Computed values

Q: What does r2SCAN give for Hf2TiNi9 (space group P4/mmm)?
A: The colour CIELAB (L*) is 84, the colour CIELAB (a*) is 1, the colour CIELAB (b*) is 2 and the colour CIELAB (C*) is 3.

Task: estimate the r2SCAN result for V12RhSi3 (space group Pmmm).
Answer: colour CIELAB (L*) 83, colour CIELAB (a*) 0.00, colour CIELAB (b*) 3 and colour CIELAB (C*) 3

Q: What does r2SCAN give for UGa₃ (space group Pm3̄m, No. 221)?
A: The colour CIELAB (L*) is 82, the colour CIELAB (a*) is 0.00, the colour CIELAB (b*) is -3 and the colour CIELAB (C*) is 3.

Q: What does r2SCAN give for Fe₂Ni (space group Immm, No. 71)?
A: The colour CIELAB (L*) is 81, the colour CIELAB (a*) is -2, the colour CIELAB (b*) is 2 and the colour CIELAB (C*) is 3.

Task: estimate the r2SCAN result for AcMg2Ag (space group Cmcm).
Answer: colour CIELAB (L*) 86, colour CIELAB (a*) -1, colour CIELAB (b*) 4 and colour CIELAB (C*) 4

Task: estimate the r2SCAN result for CaLaIn (space group P3m1, No. 156).
Answer: colour CIELAB (L*) 78, colour CIELAB (a*) -1, colour CIELAB (b*) 7 and colour CIELAB (C*) 7

Task: estimate the r2SCAN+rVV10 result for HoSb (space group Fm-3m).
Answer: colour CIELAB (L*) 68, colour CIELAB (a*) 0.00, colour CIELAB (b*) 1 and colour CIELAB (C*) 1

Q: What does r2SCAN+U give for FeCr₂IrO₈ (space group Cmmm, No. 65)?
A: The colour CIELAB (L*) is 52, the colour CIELAB (a*) is 3, the colour CIELAB (b*) is -1 and the colour CIELAB (C*) is 3.